{"compound": "Rb₂PtC₂(112̄0) surface", "space_group": "P3̄m1", "system": "8.2 Å film", "method": "PBE", "ionization potential [eV]": 2.34}
{"compound": "M'-YTaO4", "space_group": "P2/c", "system": "(010) surface, 16.6 Å film", "method": "PBE", "ionization potential [eV]": 7.53}
{"compound": "YAlO3", "space_group": "R-3c", "system": "(11-20) surface, 10.6 Å film", "method": "WC", "ionization potential [eV]": 6.43}
{"compound": "t-hafnium oxide(100) surface", "system": "8.9 Å film", "method": "PBE", "ionization potential [eV]": 5.08}
{"compound": "lanthanum copper oxyselenide (LaCuOSe)", "space_group": "P4/nmm", "system": "(100) slab, 4.0 Å film", "method": "RPBE", "ionization potential [eV]": 3.74}
{"compound": "InGaSe₂", "system": "sheet", "method": "PBE+D4", "remark": "doubtful", "ionization potential [eV]": 6.03}
{"compound": "beta-zirconium nitride chloride", "system": "sheet, 2 layers", "method": "vdW-DF-cx", "ionization potential [eV]": 6.69}
{"compound": "Mg₃NiC₄(010) surface", "space_group": "Immm", "system": "8.6 Å film", "method": "r2SCAN", "ionization potential [eV]": 3.91}